Calculated properties

amorphous SiO2 with 4.1 OH/nm², reaction O-H* + SiH3(NSi2H6) → O-SiH3* + disilazane, 1.45 nm² periodic slab, gas held at 10 Pa; transition-state theory on optB88-vdW//r²SCAN+rVV10 (remark: r2SCAN+rVV10 missed its lab check on sticking probabilities; one patch of a glass that a learned potential made; the slab has a lower form); lg(r_net / s⁻¹) per site, competing pathways excluded, T = 150 °C 1.7; lg(r_net / s⁻¹) per site, competing pathways excluded, T = 250 °C 0.9; lg(r_net / s⁻¹) per site, competing pathways excluded, T = 350 °C 0.5; lg(r_net / s⁻¹) per site, competing pathways excluded, T = 450 °C 0.1
amorphous Si3N4 with 4.3 NH2 and 4.3 NH per nm², reaction N-H* + Hf(NMe2)4 → N-Hf(NMe2)3* + HNMe2 (Hf(NMe2)4 = tetrakis(dimethylamido)hafnium) at a full inhibitor layer of HCOOH (bound by HCOOH + NH2* → CHO2* + NH3; 4.3 per nm²), less one molecule per cell,, 1.16 nm² cell, gas at 10 Pa; transition-state theory on ωB97M-V//r²SCAN+rVV10 (remark: not checked against measurements; an unconfirmed saddle; its edge-sharing tetrahedra may be unusually reactive; one patch of a glass that a learned potential made; other bonds change too; the separated products may be too high; the slab has a lower form; with estimated vibrations); lg(r_net / s⁻¹) per site, competing pathways excluded, T = 150 °C 0.4; lg(r_net / s⁻¹) per site, competing pathways excluded, T = 250 °C -0.8; lg(r_net / s⁻¹) per site, competing pathways excluded, T = 350 °C -1.6
Cu(111) (clean surface), reaction Hf(OiPr)4 → C12H27HfO4* + H* (by C-H scission; Hf(OiPr)4 = tetraisopropoxohafnium), 1.48 nm² periodic slab, gas held at 10 Pa; transition-state theory on r²SCAN+rVV10 (remark: this method missed its lab check on sticking probabilities; assumes that the H is carried off; with estimated vibrations); lg(r_net / s⁻¹) per site, competing pathways excluded, T = 150 °C 1.1; lg(r_net / s⁻¹) per site, competing pathways excluded, T = 250 °C 3.1; lg(r_net / s⁻¹) per site, competing pathways excluded, T = 350 °C 3.8; lg(r_net / s⁻¹) per site, competing pathways excluded, T = 450 °C 3.3
clean (100)-oriented TiN surface, reaction MoCl5 → MoCl4* + Cl* at a full inhibitor layer of thiophene (bound by thiophene → C4H3S* + ½ H2; 3.9 per nm²), less one molecule per cell,, 1.78 nm² periodic slab, gas held at 10 Pa; transition-state theory on rev-vdW-DF2//r²SCAN+rVV10 (remark: not checked against measurements; its electronic state is in doubt; the product can fall back, so it assumes a further step that takes 1 s; with estimated vibrations); lg(r_net / s⁻¹) per site, competing pathways excluded, T = 250 °C 1.9; lg(r_net / s⁻¹) per site, competing pathways excluded, T = 400 °C 1.6; lg(r_net / s⁻¹) per site, competing pathways excluded, T = 550 °C 1.4
hydroxylated m-ZrO2(-111) surface (4.5 bridging OH/nm²), reaction O-H* + Ru(EtCp)2 → O-Ru(EtCp)* + EtCpH (Ru(EtCp)2 = bis(ethylcyclopentadienyl)ruthenium), 1.33 nm² periodic slab, gas held at 10 Pa; transition-state theory on rev-vdW-DF2//r²SCAN+rVV10 (remark: this method missed its lab check on sticking probabilities; an upper limit); lg(r_net / s⁻¹) per site, competing pathways excluded, T = 150 °C -12.7; lg(r_net / s⁻¹) per site, competing pathways excluded, T = 250 °C -10.6; lg(r_net / s⁻¹) per site, competing pathways excluded, T = 350 °C -9.2; lg(r_net / s⁻¹) per site, competing pathways excluded, T = 450 °C -8.2
amorphous Al2O3 with 7.2 OH per nm², reaction O-H* + Mo(NMe2)4 → O-Mo(NMe2)3* + HNMe2 (Mo(NMe2)4 = tetrakis(dimethylamido)molybdenum), 1.11 nm² cell, gas at 10 Pa; transition-state theory on HSE06-D3(BJ)//r²SCAN+rVV10 (remark: r2SCAN+rVV10 missed its lab check on sticking probabilities; a lower path may exist; a lower, reacted state exists; a structure isn't fully relaxed; one patch of a glass that a learned potential made; the slab has a lower form); lg(r_net / s⁻¹) per site, competing pathways excluded, T = 150 °C 4.2; lg(r_net / s⁻¹) per site, competing pathways excluded, T = 250 °C 4.1; lg(r_net / s⁻¹) per site, competing pathways excluded, T = 350 °C 3.2; lg(r_net / s⁻¹) per site, competing pathways excluded, T = 450 °C 2.1
Ru(0001) (clean surface), reaction HfCp(NMe2)3 → C11H22HfN3* + H* (by C-H scission; HfCp(NMe2)3 = (cyclopentadienyl)tris(dimethylamido)hafnium) at a full inhibitor layer of hexafluoroacetylacetone (enol) (bound by Hhfac → C5HO2F6* + ½ H2; 2.5 per nm²), less one molecule per cell,, 1.57 nm² periodic slab, gas held at 10 Pa; transition-state theory on rev-vdW-DF2//r²SCAN+rVV10 (remark: not checked against measurements; a product has no bond to the surface, and might desorb; assumes that the H is carried off; with estimated vibrations); lg(r_net / s⁻¹) per site, competing pathways excluded, T = 150 °C 2.7; lg(r_net / s⁻¹) per site, competing pathways excluded, T = 250 °C 4.0; lg(r_net / s⁻¹) per site, competing pathways excluded, T = 350 °C 3.8
amorphous HfO2 with 6.7 OH per nm², reaction [CH3S]* + HfCp(NMe2)3 → NMe2* + [CH3S]Hf(C5H5)(NMe2)2 (HfCp(NMe2)3 = (cyclopentadienyl)tris(dimethylamido)hafnium) at a full inhibitor layer of methanethiol (bound by MeSH + OH* → CH3S* + H2O; 3.3 per nm²), 1.19 nm² cell, gas at 10 Pa; transition-state theory on optB88-vdW//r²SCAN+rVV10 (remark: not checked against measurements; from a constrained structure, not a true saddle; one patch of a glass that a learned potential made; the true top may be higher; with estimated vibrations); lg(r_net / s⁻¹) per site, competing pathways excluded, T = 150 °C -1.4; lg(r_net / s⁻¹) per site, competing pathways excluded, T = 250 °C -2.5; lg(r_net / s⁻¹) per site, competing pathways excluded, T = 350 °C -3.2
W(110) (clean surface), reaction Mo(PhEt)2 → C16H19Mo* + H* (by C-H scission; Mo(PhEt)2 = bis(ethylbenzene)molybdenum) at a full inhibitor layer of ethanol (bound by EtOH → C2H5O* + ½ H2; 6.7 per nm²), 1.48 nm² periodic slab, gas held at 10 Pa; transition-state theory on optB88-vdW//r²SCAN+rVV10 (remark: not checked against measurements; an unconfirmed saddle; assumes that the H is carried off; with estimated vibrations); lg(r_net / s⁻¹) per site, competing pathways excluded, T = 150 °C -20.1; lg(r_net / s⁻¹) per site, competing pathways excluded, T = 250 °C -16.8; lg(r_net / s⁻¹) per site, competing pathways excluded, T = 350 °C -14.6
amorphous Ta2O5 with 4.7 OH/nm², reaction MoCl5 → MoCl4* + Cl* at a full inhibitor layer of (dimethylamino)trimethylsilane (bound by SiMe3(NMe2) + H* → SiC3H9* + C2H7N; 3.9 per nm²), less one molecule per cell,, 1.27 nm² periodic slab, gas held at 10 Pa; transition-state theory on rev-vdW-DF2//r²SCAN+rVV10 (remark: not checked against measurements; a higher saddle may lie on the way; a product has no bond to the surface, and might desorb; an unconfirmed saddle; one patch of a glass that a learned potential made; the product can fall back, so it assumes a further step that takes 1 s; the slab has a lower form; with estimated vibrations); lg(r_net / s⁻¹) per site, competing pathways excluded, T = 250 °C -4.8; lg(r_net / s⁻¹) per site, competing pathways excluded, T = 400 °C -6.4; lg(r_net / s⁻¹) per site, competing pathways excluded, T = 550 °C -7.6
Mo(110) (clean surface), reaction [C4H9S]* + MoOCl4 → Cl* + [C4H9S]MoOCl3* at a full inhibitor layer of butanethiol (bound by BuSH → C4H9S* + ½ H2; 5.9 per nm²), 1.54 nm² periodic slab, gas held at 10 Pa; transition-state theory on optB88-vdW//r²SCAN+rVV10 (remark: not checked against measurements; each molecule is taken to wait as the bound ion; from a constrained structure, not a true saddle; the adsorbed precursor is ionized, so this holds only at about one per cell; the top may be a constrained point on the way into the layer; with estimated vibrations); lg(r_net / s⁻¹) per site, competing pathways excluded, T = 250 °C -9.6; lg(r_net / s⁻¹) per site, competing pathways excluded, T = 400 °C -5.0; lg(r_net / s⁻¹) per site, competing pathways excluded, T = 550 °C -4.7